Calculated properties

MoNi3Pt12 in P4/mmm; r²SCAN; Ni–Pt nearest-neighbor distance: 2.71 Å; minimum Pt–Pt interatomic distance: 2.72 Å; Mo–Pt nearest-neighbor distance: 2.74 Å
NiTiV in P4/nmm; r²SCAN; magnetic moment per atom: 0.00 μB per atom
L12 lanthanum tristannide in Pm-3m; r²SCAN; EFG Vzz (La): 0.00 ×10²¹ V/m²; EFG Vzz (Sn): 17.2 ×10²¹ V/m²; tin electric field gradient (EFG) asymmetry parameter: 0.00
half-Heusler AsIrZr; r²SCAN; modulus of rigidity: 67.7 GPa; Young's modulus: 179 GPa; Poisson's coefficient ν: 0.32; mass density: 10.4 g cm⁻³; bulk modulus (K): 170 GPa; elastic anisotropy index Aᵁ: 0.10
Nb3Pt2Ti3 in R32; r²SCAN; Ti 3d partial density of states at the Fermi level per eV per Ti atom: 0.53; Nb 4d partial density of states at the Fermi level per eV per Nb atom: 0.58; Pt 5d partial density of states at the Fermi level per eV per Pt atom: 0.18
Bi3CsSe5 in Pnma; r²SCAN+rVV10; E_above_hull: 0.0 meV atom⁻¹; cohesive energy of the solid: 3.12 eV per atom; mass density: 6.59 g cm⁻³; formation energy per atom including spin-orbit coupling: -0.591 eV per atom
AlTaV in Amm2; r²SCAN; single-crystal elastic constant C44: 109 GPa; single-crystal elastic constant C55: 74.1 GPa; single-crystal elastic constant C66: 89.5 GPa
Ru2Y in Fd-3m; r²SCAN; Js: 0.070 T; spin polarization of the density of states at the Fermi level: -44 %
InMoSn in Fddd; r²SCAN; minimum Mo–Mo interatomic distance: 2.80 Å; Mo–Sn nearest-neighbor distance: 2.82 Å; Mo–In nearest-neighbor distance: 2.86 Å
HfN6Sc3Zr2 in C2/m; r²SCAN; single-crystal elastic constant C11: 475 GPa; single-crystal elastic constant C12: 116 GPa; single-crystal elastic constant C13: 126 GPa; single-crystal elastic constant C22: 477 GPa; single-crystal elastic constant C23: 127 GPa; single-crystal elastic constant C33: 458 GPa
CuGePd14 in Amm2; r²SCAN; mean atoms-in-molecules (AIM) basin volume for Pd: 15.1 Å³; mean atoms-in-molecules (AIM) basin volume for Cu: 11.1 Å³; mean atoms-in-molecules (AIM) basin volume for Ge: 13.1 Å³
Am2NbO7Sc in Imma; r²SCAN shifted to the HSE06 gap; refractive index in the long-wavelength limit: 2.20; high-frequency relative permittivity: 4.83; RI at 589 nm: 2.30; birefringence Δn at long wavelengths: 0.094; optical birefringence at 589 nm: 0.128; direct absorption onset at α = 1 μm⁻¹: 2.73 eV
AlMgPd4Sc2 in R-3m; r²SCAN; colour parameter L*: 71; a* value: 4; CIELAB b* (+ yellow, − blue): 10; chroma (C*ab): 11
AgBaMnSe3 in P21/m; r²SCAN; DOS(EF): 0.25 per eV per atom
C18H10BrFNNiS10 in P1; HSE; max. abs. magnetic moment per Ni atom (within atomic spheres): 0.20 μB
CaPd6Sb4 in P-6m2; r²SCAN; Im ε_inter at ħω = 0.5 eV: 87; Im ε_inter at ħω = 0.75 eV: 64; Im ε_inter at ħω = 1 eV: 34; Im ε_inter at ħω = 1.25 eV: 27; Im ε_inter at ħω = 1.5 eV: 18; Im ε_inter at ħω = 2 eV: 12